Simulation summary

(-111)-oriented monoclinic ZrO2 after surface hydroxylation (4.5 × 10¹⁴ OH/cm² in bridging sites), surface Zr atom (bonded to 6 O; 1.4 Å below the adsorbate-free surface's top heavy atom) beside reacted SiMe3Cl (split into C3H9Si (on O) and Cl (on Zr)), 0.75 nm⁻² coverage by r2SCAN+rVV10 (remark: other products may be lower) → shortest Zr-O bond distance 1.97 Å, max. Zr-O bond distance 2.21 Å